{"compound": "fluorinated m-HfO2(-111), F areal density 18.3 × 10¹⁴ cm⁻²", "system": "reaction Hf(acnac)* + 3 F* → Hf vacancy + HfF3(acnac)(g) (acnac = 4-iminopent-2-en-2-olate) at a top Hf atom (originally bonded to 6 F; already out on the surface, 6.3 Å from its lattice site), after surface restructuring, in a cell of 1.31 nm²", "method": "r²SCAN+rVV10", "remark": "not checked against measurements; the surface has many rebuilt forms, and lower ones may exist; the surface is metastable, as it has a lower form", "energy required for desorption of the etch product [eV]": 3.21}
{"compound": "HfF4(-111) surface", "system": "reaction Hf(NMe2)3* + F* → Hf vacancy + HfF(NMe2)3(g) at a top Hf atom (originally bonded to 6 F), lateral cell area of 1.78 nm²", "method": "RPBE//r²SCAN+rVV10", "remark": "not checked against measurements; a state may be metastable", "energy required for desorption of the etch product [eV]": 0.32}
{"compound": "α-AlF3(11-20)", "system": "reaction Al(TMEDA)* + 3 F* → Al vacancy + AlF3(TMEDA)(g) (TMEDA = tetramethylethylenediamine) at a top Al atom (originally bonded to 5 F), 1.39 nm² cell", "method": "RPBE//r²SCAN+rVV10", "remark": "not checked against measurements", "energy required for desorption of the etch product [eV]": 1.75}